Calculated properties

Compound	Symmetry	System	Functional	Remark	Result
Ac4Ti3O12	I4/mmm	(105) surface	r2SCAN	may be polar	surface energy 1.27 J/m2
CdScHf2N2	No. 194	-	r2SCAN	-	shear modulus 104 GPa; Young's modulus 255 GPa
Sr2(SO4)2·H2O	No. 152	-	HSE06	-	calculated band gap 7.50 eV
WNiPt	No. 15	-	r2SCAN	-	shear modulus 120 GPa; Young's modulus 316 GPa
NbNF	No. 123	-	r²SCAN+rVV10	-	density 5.78 g/cm³; energy above competing phases 41 meV/atom; cohesive energy 6.25 eV/atom; states at Fermi level 0.34 per eV per atom
K3Bi2(PO4)3	C2/c	-	r2SCAN	-	formation energy -2.26 eV/atom
RbTlMgSnO4	No. 82	-	HSE06	-	volume 18.2 Å³/atom
Ga6Te5Se	P-1	-	r²SCAN+rVV10	-	shear modulus 15 GPa; Young's modulus 37 GPa
perfluorobiphenyl	No. 43	substitutional B impurity at the C site	the study of a defect (r²SCAN+rVV10, against HSE06's band edges)	-	defect's formation energy in mid-gap, under the growth that favours it 3.31 eV
Ru2PtZn6	No. 139	(001) facet	r2SCAN	-	work function 3.96 eV
Ta37Se30	No. 6	-	r²SCAN+rVV10	-	volume 20.3 Å³/atom
Na2Sr3O4	No. 166	-	r²SCAN+rVV10	-	magnetic moment 0.00 μB/atom
InSiAsO6	No. 149	-	r2SCAN	-	bulk modulus 211 GPa
Zn16PbSn15As8P24	No. 1	-	r²SCANh	-	volume 23.2 Å³/atom
CsMgScSe2S	Cmc21	-	r²SCAN+rVV10	-	volume 28.0 Å³/atom
tetragonal BaNi2P4	-	(110) facet, spin polarization neglected	r2SCAN	-	surface energy 0.66 J/m2
NaTaN2	No. 166	-	r2SCAN	-	bulk modulus 148 GPa
In3Zr9N10	No. 166	-	r2SCAN	-	volume 14.1 Å³/atom
CoRuAlSi	Pmma	-	r2SCAN	-	volume 11.8 Å³/atom
Mg2Ta2Mo3N8	No. 63	(113) facet	r2SCAN	may be polar	surface energy 2.68 J/m2
BaSrPt2O6	No. 14	-	HSE06	-	calculated least direct gap 3.74 eV
Lu3Bi2O5Cl5	P21/m	-	PBE0	-	calculated least direct gap 5.43 eV; density 6.58 g/cm³
TlAgMgCdSe4	No. 112	neutral Ag vacancy, Ag-rich	r2SCAN	-	formation energy 1.21 eV
MnHf3Ti7WO24	No. 1	-	r2SCAN	-	volume 11.6 Å³/atom